{"compound": "cubic diamond (carbon)", "system": "substitutional chlorine, 1E20 defects/cc, defect charge +1, free-carrier scattering off", "method": "r²SCAN + T-matrix and Boltzmann transport", "remark": "this method missed its lab check on dopants that give free carriers", "lattice contribution to the thermal conductivity at 200 K [W/mK]": 894, "lattice contribution to the thermal conductivity at 400 K [W/mK]": 397, "lattice contribution to the thermal conductivity at 600 K [W/mK]": 345}